Computed values

SevenNet-0 (machine-learned potential) run on CoAuSn4 (space group R-3m) finished: shear modulus (Hill average) = 14.08 GPa, Young's modulus (Hill average) = 39.65 GPa, elastic constant C11 = 83.44 GPa, elastic constant C12 = 59.66 GPa, elastic constant C13 = 67.35 GPa, elastic constant C33 = 98.85 GPa